{"compound": "niobium disilicide (NbSi2)", "space_group": "P6222, #180", "system": "sodium diffusion by exchange with a vacancy, Si sublattice, paired with V_Si, rich limits at the elemental references or the onset of spontaneous vacancy formation, other compounds not considered", "method": "optB86b-vdW on r2SCAN geometries", "remark": "the same calculation in r2SCAN missed its lab check; diffusion in real samples may be far faster", "activation energy of diffusion with equilibrium vacancies, Nb-rich [eV]": 2.36, "activation energy of diffusion with equilibrium vacancies, Si-rich [eV]": 3.16}
{"compound": "W(CH3)6* → W(CH2)(CH3)5* + H* on the Si-terminated tetragonal WSi2(112) surface with 4.8 CH3/nm² preadsorbed", "system": "in-plane cell area 1.24 nm²", "method": "rev-vdW-DF2", "remark": "this method missed its lab check on clean surfaces' barriers; a lower path, on which other bonds change too, may exist", "reaction barrier measured from the adsorbed reactant [eV]": 2.30, "apparent activation barrier, referenced to the gas-phase reactant [eV]": 1.95}
{"compound": "chlorinated α-Al2O3(0001), with 5.1 terminal Cl and 5.1 bridging OH per nm²", "system": "reaction O-H* + HfCl4 → O-HfCl3* + HCl (first ligand exchange), 1.37 nm² cell", "method": "RPBE//r2SCAN+rVV10", "remark": "not checked against measurements", "energy change on reactant adsorption (adsorbed minus separated) [eV]": 0.95, "energy of the separated products relative to the separated reactants [eV]": 2.86, "reaction energy from separated reactants to separated products at the most favorable site found [eV]": 3.20, "ΔE_rxn from separated reactants to products still adsorbed on the surface [eV]": 3.91}
{"compound": "a parallel bilayer of CdI2-type ZnCl2 in AbC CaB stacking", "system": "sites lettered from the bottom, anions in capitals", "method": "optB86b-vdW", "remark": "not checked against measurements", "total energy referenced to the AbC AbC stacking order [meV per unit cell]": 50.19, "interlayer spacing d (between the facing atomic planes) [angstrom]": 3.579}
{"compound": "short-circuited IrAl/PbZr0.5Ti0.5O3/IrAl (001) heterostructure with Ir-terminated IrAl and with PbZr0.5Ti0.5O3 in the tetragonal P4mm phase", "system": "16 cation planes thick, ending in (Zr,Ti)O2 below and PbO above, ordered alloy, CsCl-type IrAl strained to fit the film, abrupt single-domain model, polarized toward the top interface", "method": "TASK on r2SCAN+rVV10 geometries", "remark": "not checked against measurements; the electrode is strained by up to 5.7%; sensitive to the k-mesh", "out-of-plane electric field in the film (negative when opposite to the polarization) [MV/cm]": -0.5}
{"compound": "the aqueous cleavage of the Si-N bond of Si(NHSiH3)2(OH)-NHSiH3 (a cluster model of silicon nitride) by H3PO4 with H3O⁺", "system": "3 further explicit waters, etchant at 1 mol/L, its parts already together, an alternative to the lowest path found, associative path", "method": "ωB97M-V/C-PCM//B3LYP-D4", "remark": "this method missed its lab check; ωB97M-V's Si-N barriers are far below those from measured etch rates", "largest free energy barrier at 25 °C measured from the reactants or any preceding minimum [kJ mol⁻¹]": 55.5}
{"compound": "tantalum disilicide (TaSi2)", "space_group": "P6222, #180", "system": "isolated [10-10] wire in vacuum, 0.45 nm in diameter,, 9 atoms per unit cell, composition Ta3Si6", "method": "DFT-r2SCAN", "remark": "not checked against measurements; partly reconstructed from the ideal cut", "energy per atom relative to the bulk crystal at 0 K [eV/atom]": 1.761, "effective surface energy γ_eff at 0 K (excess energy per nominal area) [J m⁻²]": 2.18}
{"compound": "HfO2(001) (monoclinic, aminated, 3.8 bridging NH2 + 3.8 bridging OH per nm²)", "system": "surface N atom (bonded to 2 H and Hf, and to O of the adsorbate; 0.6 Å above the adsorbate-free surface's top heavy atom) beside adsorbed atomic O, 0.95 nm⁻² coverage", "method": "r2SCAN ΔSCF on r2SCAN+rVV10 geometries", "remark": "its lab check passed, but had no case like this; the surface is metastable, as it has a lower form; at best metastable, as a reacted form is lower; a bond of the surface opens", "N 1s binding energy (referenced to the vacuum level of the adsorbate-free surface, calibrated to one measured line) [eV]": 405.32}
{"compound": "unpassivated GaP(110) surface", "system": "etch step *GaCl + Cl2(g) → *GaCl-Cl + Cl (on 1 P), where Cl is shared with Ga (Cl2 splitting its Cl-Cl bond; once the site has reacted with 1 Cl2), simulation cell of 1.25 nm²", "method": "r2SCAN+rVV10", "remark": "the molecule first splits at other atoms; the saddle covers only a later part of the step; charges from the smooth valence density", "partial charge (Bader) on the reacting gallium at the transition state [e]": 1.18, "partial charge (Bader) on the reacting phosphorus at the transition state [e]": -0.03}
{"compound": "zinc blende GaN co-doped with 8.33% Zn and 8.33% Ge on the cation sites", "system": "fully relaxed, single Ga40Zn4Ge4N48 SQS", "method": "HSE06 on r2SCAN+rVV10 geometries", "remark": "not checked against measurements", "energy difference from the wurtzite phase, E − E_wurtzite [meV per formula unit]": -2.3}
{"compound": "amorphous multicomponent oxide with In, Ga and Zn cations in a mole ratio of 2:3:1", "system": "O atom (bonded to 2 Ga and 1 Zn; 3.91 Å from the defect) at interstitial H (charge -1; as H on metal; nearest metals Ga at 1.6 Å, Ga at 2.3 Å, Ga at 2.5 Å, Ga at 2.7 Å and Ga at 3.0 Å)", "method": "LAK on r2SCAN geometries", "remark": "such values missed their lab check; a learned potential made the glass; usually not the lowest form at this charge", "¹⁷O quadrupolar coupling constant C_Q [MHz]": 5.20}
{"compound": "amorphous hydrogenated silicon-rich nitride (SiN:H) with 13 atomic percent hydrogen (simulation cell Si52N56H16)", "system": "reaction Si-H + NH3 → Si-NH2 + H2 of one molecule with one Si-H bond, avg. over 3 typical bond sites", "method": "r2SCAN on r2SCAN+rVV10 geometries", "remark": "barely checked against measurements; the glass is a bond-switching model; probably about 0.2 eV too low, to judge by coupled cluster on molecules; at some sites a higher saddle may lie on the way; at some sites it includes the molecule's move from another atom, where it may react more easily", "activation energy relative to the molecule's lowest-energy state next to the bond [eV]": 1.43}